DFT results

A surface In atom (bonded to 3 P, and to N of the adsorbate; 2.4 Å below the adsorbate-free surface's top heavy atom) beside reacted NF3 (split into N (on In and P), 2 × F (on P) and F (on In)) on pristine InP(110) (at a coverage of 0.68/nm²) was studied in r2SCAN ΔSCF on r2SCAN+rVV10 geometries (remark: its lab check passed, but had no case like this; its calibration, in a metal, may not carry over; other products may be lower), where its In 3d5/2 core ionization energy (relative to the vacuum level of the surface with no adsorbate, calibrated using one experimental peak) equals 449.42 eV.
A surface In atom (bonded to 5 O, and to Cl of the adsorbate; 0.8 Å below the adsorbate-free surface's top heavy atom; one of 2 alike) beside reacted SiHCl3 (split into Cl2HSi (on O) and Cl (on In)) on clean bixbyite In2O3(111) surface (at a coverage of 0.56/nm²) was studied in HSE06 ΔSCF on r2SCAN+rVV10 geometries (remark: its lab check passed, but had no case like this; its calibration, in a metal, may not carry over; other products may be lower), where its In 3d5/2 core ionization energy (relative to the vacuum level of the surface with no adsorbate, calibrated using one experimental peak) equals 449.34 eV.
Within PBEsol ΔSCF on r2SCAN+rVV10 geometries, an In atom (bonded to 3 Cl, and to 2 O of the surface) of intact adsorbed InCl3 on hydroxylated monoclinic HfO2 (-111) facet with 2.3 terminal OH and 2.3 μ-OH groups per nm² (at a coverage of 0.76/nm²) (remark: its lab check passed, but had no case like this; its calibration, in a metal, may not carry over) is found to have an In 3d5/2 core ionization energy (relative to the vacuum level of the surface with no adsorbate, calibrated using one experimental peak) of 450.17 eV.